rhombohedral Sc₂AlGaO₆ (R3, No. 146), +2.4% equibiaxial strain in (0001)
functional: PET-OMAD-S (machine-learned potential)
energy relative to the unstrained cell: 14.94 meV/atom
mean in-plane stress, positive in tension: 9.465 GPa

tetragonal ZrNbO₄ (P4̄m2, No. 115)
functional: LDA
lowest optical phonon at the zone centre (negative if imaginary): 124.0 cm⁻¹

VF2 (P42/mnm), +1% biaxial strain in the (001) plane, other dimensions held
functional: PBE+U
lowest optical phonon at the zone centre (negative if imaginary): 80.51 cm⁻¹

triclinic HfMoPt₈ (P1̄, No. 2), +2.4% [001] uniaxial strain
functional: PBEsol
density of states within about 0.2 eV of the Fermi level: 1.036 states/eV per atom
energy relative to the unstrained cell: 7.233 meV/atom
uniaxial stress, positive in tension: 6.125 GPa